Simulation summary

Within rev-vdW-DF2//r2SCAN+rVV10, a neutral Ga atom on Si's site in 4H-SiC(11-20) surface covered with H atoms (calculated in a cell of 1.07 square nanometers) (remark: r2SCAN+rVV10 missed its lab check) is found to have a surface segregation energy from the fifth layer, negative if favourable of 0.14 eV, a segregation energy from the fifth atomic layer to the second atomic layer (negative if favourable) of 0.06 eV, an E_seg(5→3), negative when segregation is favoured of -0.01 eV, a segregation energy from the fifth atomic layer to the fourth atomic layer (negative if favourable) of 0.00 eV and a segregation energy from the fifth atomic layer to the top atomic layer, with that site's H gone to the gas as ½ H2 (negative if favourable) of -0.87 eV.
The reaction Hf* + 4 F* + pyridine(g) → Hf vacancy + HfF4(py)(g) (py = pyridine) at a top Hf atom (originally bonded to 6 F) on HfOF2 in the amorphous phase (simulation cell with a 1.39 nm² cross-section parallel to the surface) was studied in r2SCAN+rVV10 (remark: not checked against measurements; one site of one small amorphous model), where its ΔE_overall per atom removed equals 1.75 eV.
Within HISS, the In_Si–Te_Si pair in diamond cubic silicon in Fd-3m, #227 (net magnetization 0 μB (q = +1), 1 μB (q = 0)) (remark: depends on the cell's size; such values missed their lab check) is found to have a full width at half maximum of the emission band at 0 K for hole capture at charge 0 of 0.06 eV.
an extra Bi atom in amorphous W50Si20N30 (relaxed from the largest voids, mean over sites) was studied in PBEsol on r2SCAN geometries (remark: the same calculation in r2SCAN missed its lab check; a learned potential made the glass; other atoms move most in some hops; some hops don't start from their lowest state; some hops end in hardly any well; single hops understate the barrier to diffusion), where its migration barrier of the lowest-energy single hop, relative to its starting site equals 2.77 eV and its E_sol(TS) of the lowest-barrier hop, ref. bulk Bi equals 4.50 eV.
gaseous Fe(dmbd) (name: (2,3-dimethylbutadiene)iron) was studied in G0W0@ωB97X-D3(BJ)//ωB97X-D3(BJ) (remark: not checked against measurements), where its BE of occupied level 1 (levels counted from the highest, degeneracies grouped) equals 6.5 eV, its BE of occupied level 2 (levels counted from the highest, degeneracies grouped) equals 7.0 eV, its BE of occupied level 3 (levels counted from the highest, degeneracies grouped) equals 7.5 eV, its BE of occupied level 4 (levels counted from the highest, degeneracies grouped) equals 7.9 eV, its BE of occupied level 5 (levels counted from the highest, degeneracies grouped) equals 9.1 eV and its BE of occupied level 6 (levels counted from the highest, degeneracies grouped) equals 10.0 eV.
An O atom (bonded to 1 In and 3 Zn at 1.94 to 2.17 Å) in In-Ga-Zn oxide (amorphous, 1:3:2 metal atomic ratio) (defect-free, melt-quenched sample 8) was studied in r2SCAN (remark: such values missed their lab check; a learned potential made the glass), where its oxygen-17 quadrupolar coupling C_Q equals -2.66 MHz and its quadrupolar asymmetry equals 0.49.
Within LAK on r2SCAN geometries, an In atom (bonded to 5 O; to 6 O without the defect; 2.47 Å from the defect) at an O vacancy holding one H (charge +1; as H on metal; the missing O was bonded to 1 In, 1 Ga and 2 Zn; nearest metals Ga at 1.8 Å, Zn at 2.2 Å, In at 2.5 Å, Zn at 2.9 Å and Ga at 3.2 Å) in amorphous In-Ga-Zn oxide (In:Ga:Zn = 1:1:2) (remark: such values missed their lab check, which had only other elements; a learned potential made the glass) is found to have a ¹¹⁵In C_Q of 422 MHz.
One impact of a neutral 25 eV Ar atom on β-Si3N4(0001) with 6.0 OH and 6.0 NH per nm² (incident along the normal, on a line that passes 1.51 Å from H 1.1 Å above the top and 0.44 Å from H 0.5 Å above the top, slab at 0 K, depths below the host's highest atom, negative above it) was studied in r2SCAN molecular dynamics (remark: one trajectory, not a mean), where its projectile depth d(t = 39.9 fs) equals -0.54 angstrom, its projectile depth d(t = 59.6 fs) equals -0.07 angstrom, its projectile depth d(t = 94 fs) equals -0.70 angstrom, its projectile depth d(t = 122.6 fs) equals -1.75 angstrom, its projectile depth d(t = 149.9 fs) equals -2.93 angstrom and its projectile depth d(t = 177.1 fs) equals -4.15 angstrom.
Within r2SCAN on a learned potential's geometries, a single O atom inserted into amorphous Ru80P20 (average over structural realizations) (remark: a learned potential made the glass) is found to have a mean hop length along the easiest endless path of 1.1 angstrom.
Si on Ga's site next to a vacancy of Ga in zinc-blende GaAs in F-43m (charge -1, spin 1/2, about C1 symmetry, nucleus: As with 4 Ga at 2.46 to 2.50 Å, 4.08 Å from the atom with the most spin) was studied in HSE06, where its eQV_zz/h at the ⁷⁵As nucleus equals 19.0 MHz, its η_EFG equals 0.26, its site spin magnetisation (Voronoi-cell integration) equals 0.046 electrons, its site-projected net spin of s character (PAW sphere) equals 0.001 electrons and its atomic p spin population ρ_p (PAW sphere) equals 0.026 electrons.
The band of the symmetric C-H stretch of CH3 bonded to N (5 modes per cell) at the reacting site after the step Hf-O-H* + Zr(NMe2)4 → Hf-O-Zr(NMe2)3* + HNMe2 (earlier: HfCl4 binds at O-H and loses Cl as HCl, then H2O replaces the grafted group's Cl with OH, releasing HCl (three times)) on α-cristobalite SiO2(101) with 4.9 single silanols per nm² (1.6 nm² cell) was studied in r2SCAN+rVV10 (remark: such values missed their lab check in r2SCAN+rVV10; the product may have lower forms), where its min. harmonic freq. in the band equals 2925 1/cm and its max. harmonic freq. in the band equals 2941 1/cm.
Within LDA, a perovskite cell of 8 BaZrO3 units with 1 of its zirconium atoms replaced by germanium (C2/m, stress-free) (remark: not checked against measurements; its symmetry isn't settled) is found to have a calculated energy band gap of 3.34 eV.
trifluoroacetylacetone (enol) adsorbed on bare monoclinic ZrO2(-111) (coverage 0.75 per nm², reacted: split into C5H4O2F3 (on Zr) and H (on O), 1 O-H bond opened) was studied in HSE06-D3//r2SCAN+rVV10 (remark: not checked against measurements; other products may be lower), where its ΔE_ads, reactive, from the gas phase (exothermic < 0) equals -2.83 eV.
Within binary-encounter-Bethe (BEB) theory on G0W0 levels//ωB97X-D3(BJ), gaseous AlCl2(NEtMe) (name: dichloro(ethylmethylamido)aluminium) (remark: not checked against measurements) is found to have a 70 eV total electron ionisation (EI) cross-section of 20.5 Å², a 100 eV total electron ionisation (EI) cross-section of 19.7 Å², a 200 eV total electron ionisation (EI) cross-section of 15.3 Å², a 500 eV total electron ionisation (EI) cross-section of 8.82 Å² and a 1000 eV total electron ionisation (EI) cross-section of 5.30 Å².
A Zn atom (bonded to 4 O; 2.39 Å from the defect) at an O vacancy holding two H (charge +2; as one H on metal and a hydroxyl; the missing O was bonded to 1 In, 1 Ga and 1 Zn; nearest metals Ga at 1.7 Å, In at 2.3 Å, Zn at 2.4 Å, In at 3.3 Å and Zn at 3.4 Å) in In-Ga-Zn oxide (amorphous, 2:1:2 metal atomic ratio) was studied in r2SCAN (remark: such values missed their lab check; a learned potential made the glass; the sign means little, as η is near 1), where its nuclear quadrupole coupling constant C_Q of ⁶⁷Zn equals 23.5 MHz and its quadrupolar asymmetry equals 0.95.
Within r2SCAN, an O atom (bonded to 1 In and 2 Ga at 1.85 to 2.18 Å) in In-Ga-Zn oxide (amorphous, 1:2:1 metal atomic ratio) (defect-free, melt-quenched sample 6) (remark: such values missed their lab check; a learned potential made the glass) is found to have an oxygen-17 quadrupolar coupling C_Q of 5.63 MHz and a quadrupolar asymmetry of 0.26.
Within HSE06-D3(BJ)//r2SCAN+rVV10, the etch step *OH + *OH → *O + H2O(g) (H2O forming from OH and a neighbouring OH; once the site has reacted with 2 HBr) on pristine wurtzite ZnO(10-10) (computational cell spanning 1.34 nm² in the surface plane) (remark: not checked against measurements; includes a rearrangement after desorption) is found to have a desorption energy of the gas-phase product of 0.92 eV.
An O atom (bonded to 2 In and 2 Ga at 1.91 to 2.33 Å) in amorphous In-Ga mixed oxide with a molar In-to-Ga ratio of 2:1 (defect-free, melt-quenched sample 8) was studied in r2SCAN (remark: such values missed their lab check; a learned potential made the glass), where its oxygen-17 quadrupolar coupling C_Q equals 1.57 MHz and its quadrupolar asymmetry equals 0.28.
Within rev-vdW-DF2, the bond-breaking step Si2H6* → SiH3SiH2* + H* on iodine-precovered molybdenum (321), 6.3 I nm⁻² (1.11 nm² of surface per periodic cell) (remark: this method missed its lab check on clean surfaces' barriers; the layer rearranges into a higher form than its reference, and a lower one may exist; the saddle is mainly another motion than the bond's breaking) is found to have a transition-state energy relative to the gas-phase reactant of -1.52 eV.
An O atom (bonded to 1 In and 3 Ga; 3.56 Å from the defect) at an O vacancy holding one H (charge -1; as H on metal; the missing O was bonded to 1 In and 2 Ga; nearest metals Ga at 1.7 Å, Ga at 1.9 Å, In at 2.2 Å, In at 3.2 Å and Ga at 3.5 Å) in amorphous In-Ga mixed oxide with a molar In-to-Ga ratio of 1:2 was studied in r2SCAN (remark: not checked against measurements; a learned potential made the glass; the structure isn't a minimum in HSE06; metals trap two of the electrons, and in HSE06 such forms are almost never as stable as charge +1; without the cell's charged background, about 0.2 eV higher per unit of positive charge; with the core hole its sign may differ), where its initial-state chemical shift of the O 1s binding energy from its mean in the defect-free film equals 0.02 eV and its initial-state O 1s core-level binding energy shift relative to the same atom in the defect-free structure equals 0.15 eV.
Within ωB97X-D3(BJ), the transition state of the gas-phase protolysis Pt(CH3)2Cp(OH) + H2O → Pt(CH3)Cp(OH)2 + CH4 (on the singlet potential energy surface) is found to have a bond-breaking Pt···C distance of 2.25 angstrom, a breaking-bond Pt-C MBO of 0.54, a bond-breaking H···O distance of 1.41 angstrom, a breaking-bond H-O MBO of 0.32, a d(Pt–O) of the forming bond of 2.12 angstrom and a Mayer bond order of the incipient Pt···O bond of 0.47.
An O atom (bonded to 2 Ga and 1 Zn; 3.50 Å from the defect) at interstitial H (charge +1; as a hydroxyl; nearest metals Ga at 2.3 Å, Zn at 2.3 Å, Ga at 2.4 Å, Ga at 2.5 Å and In at 2.8 Å) in amorphous In-Ga-Zn oxide (In:Ga:Zn = 1:4:1) was studied in LAK on r2SCAN geometries (remark: such values missed their lab check; a learned potential made the glass), where its oxygen-17 quadrupolar coupling C_Q equals 4.78 MHz.
Si_Te in CdMg3Te4 in P-43m, #215 (ordered alloy) was studied in DD-RSH-CAM (remark: spin-orbit coupling matters here, and is left out), where its (-/2-) charge transition level above the VBM equals 2.51 eV and its (-/2-) charge transition level below the CBM equals 0.84 eV.
Within RPBE, an individual Cl atom on the (0001) surface of Os (remark: not checked against measurements) is found to have an E_ads (vs. isolated atom, negative = bound) of -3.118 eV.
Within r2SCAN ΔSCF on r2SCAN+rVV10 geometries, a Si atom (in SiH3; bonded to 3 H, and to Al of the surface) of the adsorbed product of the step SiH3(NiPr2) → SiH3* + NiPr2* on pristine Al(111) (at a coverage of 0.91/nm²) (remark: not checked against measurements; the product may have lower forms) is found to have a Si 2p3/2 CLS (reference: Si bonded to 3 H and N in SiH3(NiPr2) gas, WF of the adsorbate-free surface added) of -2.97 eV, an initial-state part of the Si 2p3/2 shift (relative to Si bonded to 3 H and N in gaseous SiH3(NiPr2), after adding the adsorbate-free surface's work function) of -0.16 eV and a final-state (screening) part of the Si 2p3/2 shift (relative to Si bonded to 3 H and N in gaseous SiH3(NiPr2), after adding the adsorbate-free surface's work function) of -2.81 eV.
Within optB86b-vdW on r2SCAN geometries, Co_Rh in rhodium silicide in Pnma, #62 (chemical-potential range limited by precipitation of the pure elements or by vacancies forming spontaneously, without other compounds as competing phases) (remark: not checked against measurements) is found to have a Co impurity formation energy in the Rh-rich limit, referenced to bulk Co of 0.76 eV and a Co impurity formation energy in the Si-rich limit, referenced to bulk Co of -0.81 eV.
Within r2SCAN on HSE06 geometries, Fe on Ga's site next to P on N's site in wurtzite GaN in P63mc (charge 0, spin 5/2, about C3v symmetry, nucleus: Ga with 4 N at 1.94 to 1.96 Å, 3.22 Å from the atom with the most spin, mean of 6 alike) (remark: the isotropic part lacks core polarization; in a test radical the isotropic part was over 25% off the all-electron value) is found to have a Fermi contact term for ⁶⁹Ga of 8.83 MHz and an axial hyperfine coupling constant b of ⁶⁹Ga (with A∥ = a + 2b) of 1.02 MHz.
Y,W:HfO2, orthorhombic Pbcn, 12.5% Y + 6.25% W on cation sites (no applied stress, one SQS realization with cell contents Hf26Y4W2O64) was studied in PBEsol (remark: not checked against measurements), where its shortest axis of the pseudocubic unit cell equals 4.945 angstrom, its middle pseudocubic lattice parameter equals 5.215 angstrom and its pseudocubic long-axis length equals 5.728 angstrom.
Within DD-PBE0 on HSE06 geometries, N_O in cubic indium oxide (charge +2, spin 1/2, about C1 symmetry, nucleus: O with 4 In at 2.09 to 2.29 Å, 3.23 Å from the atom with the most spin) is found to have an isotropic hyperfine parameter a for ¹⁷O of -7.11 MHz, a uniaxial hyperfine constant b of the oxygen-17 nucleus (A∥ = a + 2b) of -4.57 MHz, a ¹⁷O NQCC of -1.45 MHz and a site spin magnetisation (Voronoi-cell integration) of 0.026 electrons.
Those unreacted N-H bonds that were held in place (10 per cell) around the step N-H* + Hf(NMe2)4 → N-Hf(NMe2)3* + HNMe2 on AlN(10-10) with all Al on-top sites singly occupied by NH2 and all N on-top sites by H (cell covering 0.9 square nanometres) was studied in finite-field PBEsol (remark: not checked against measurements; the product may have lower forms; each bond is taken as a local mode), where its combined infrared band strength of their stretches following the step, for polarisation normal to the surface equals 142 km/mol.
atomic N coadsorbed with 3.7 preadsorbed CHC per nm² on Ir(211) (1.09 nm² of surface per periodic cell) was studied in optB88-vdW//rev-vdW-DF2 (remark: the same calculation in rev-vdW-DF2 missed its lab check on clean surfaces; the search may have missed a lower arrangement of the layer), where its formation energy ΔE_f with respect to gaseous NH3 and H2 equals 0.92 eV and its adsorption energy difference from the bare surface (positive if weaker) equals 0.74 eV.
gaseous MeNO2 (name: nitromethane) was studied in binary-encounter-Bethe (BEB) theory on Hartree-Fock orbitals with an ωB97M-V threshold (remark: not checked against measurements), where its Maxwellian EII rate coefficient at kT_e = 2 eV equals 7.6e-17 m³/s, its Maxwellian EII rate coefficient at kT_e = 3 eV equals 7.6e-16 m³/s, its Maxwellian EII rate coefficient at kT_e = 5 eV equals 5.9e-15 m³/s and its Maxwellian EII rate coefficient at kT_e = 10 eV equals 3.7e-14 m³/s.